First-principles data

When lithium substituting for gallium in zinc-blende GaAs [F-43m, No. 216] (net charge -2 e) is calculated with r²SCAN, the interatomic separation r(Li-As) for the 4 As atoms closest to Li is 2.42 Å and the longitudinal force constant ΦL(Li–As) for the 4 As atoms nearest to Li is 3.4 eV/Å².